First-principles data

V₂ScO₆ (Cm, #8)
functional: r²SCAN+U
wavenumber of the softest optical phonon: 118 cm^-1

InSmS₃ (Pmc2₁, #26)
functional: r²SCAN+rVV10
wavenumber of the softest optical phonon: 72 cm^-1
max. Gamma-point phonon frequency (incl. LO/TO splitting): 358 cm^-1

schafarzikite-type NiSb₂O₄
functional: r2SCAN meta-GGA
wavenumber of the softest optical phonon: 52 cm^-1

ordered Sr₀.₅Ca₀.₅F₂ (Cmc2₁, #36)
functional: r²SCAN+rVV10
wavenumber of the softest optical phonon: 20 cm^-1
max. Gamma-point phonon frequency (incl. LO/TO splitting): 541 cm^-1
summed width of the hyperbolic frequency windows: 387 cm^-1
lowest IR-active phonon frequency: 20 cm^-1

Li₂SiSe₃ (Cmc2₁, #36)
functional: r²SCAN+D4
wavenumber of the softest optical phonon: 54 cm^-1
max. Gamma-point phonon frequency (incl. LO/TO splitting): 499 cm^-1
summed width of the hyperbolic frequency windows: 130 cm^-1
lowest IR-active phonon frequency: 296 cm^-1

Ti₅Fe₇O₁₈ (P1, #1)
functional: r²SCAN+U
wavenumber of the softest optical phonon: 114 cm^-1

Fe₅P₄O₁₆ (P1̄, #2)
functional: r²SCAN+U
wavenumber of the softest optical phonon: 84 cm^-1

SrIn₂O₄ (strontium indate) (Pnma, #62)
functional: r²SCAN+rVV10
wavenumber of the softest optical phonon: 73 cm^-1
max. Gamma-point phonon frequency (incl. LO/TO splitting): 614 cm^-1
summed width of the hyperbolic frequency windows: 170 cm^-1
lowest IR-active phonon frequency: 104 cm^-1

Gd2W4O15 (P21/c)
functional: r²SCAN+U+rVV10
wavenumber of the softest optical phonon: 36 cm^-1

MoGd₂O₆ (I4₁/acd, #142)
functional: r²SCAN+U
wavenumber of the softest optical phonon: 35 cm^-1

FeO (ferrous oxide) (C2/c, #15)
functional: r²SCAN+U
wavenumber of the softest optical phonon: 148 cm^-1

MoFeLaCaO₆ (Pc, #7)
functional: r²SCAN+U
wavenumber of the softest optical phonon: 92 cm^-1

Gd₃AsO₇ (Pnma, #62)
functional: r2SCAN meta-GGA
wavenumber of the softest optical phonon: 55 cm^-1

CaLaCrTiO6 (Pc)
functional: r²SCAN+U
wavenumber of the softest optical phonon: 93 cm^-1

orthorhombic copper niobate
functional: r²SCAN+U
wavenumber of the softest optical phonon: 66 cm^-1

MnCa₄O₅ (I4/m, #87)
functional: r²SCAN+U
wavenumber of the softest optical phonon: 54 cm^-1

Y2W2O7 (C2/m)
functional: r²SCAN+U
wavenumber of the softest optical phonon: 78 cm^-1

perovskite dysprosium indate
functional: r²SCAN+rVV10
wavenumber of the softest optical phonon: 21 cm^-1
max. Gamma-point phonon frequency (incl. LO/TO splitting): 663 cm^-1
summed width of the hyperbolic frequency windows: 484 cm^-1
lowest IR-active phonon frequency: 58 cm^-1

beta-Ge3N4 (P63/m)
functional: r2SCAN meta-GGA
wavenumber of the softest optical phonon: 113 cm^-1
negative-permittivity bandwidth in the 770–1250 cm⁻¹ range: 120.8 cm^-1

Cr₃FeMn₂O₈ (R3̄m, #166)
functional: r²SCAN+U
wavenumber of the softest optical phonon: 170 cm^-1

MgVO2 (R-3m)
functional: r²SCAN+U
wavenumber of the softest optical phonon: 266 cm^-1

Fe₂Mo₃O₁₂ (ferric molybdate) (Pbcn, #60)
functional: r²SCAN+U+rVV10
wavenumber of the softest optical phonon: 22 cm^-1

V₃Ba₅O₁₃ (P6₃/m, #176)
functional: r2SCAN meta-GGA
wavenumber of the softest optical phonon: 44 cm^-1

GeV₃O₉ (Cc, #9)
functional: r²SCAN+U
wavenumber of the softest optical phonon: 59 cm^-1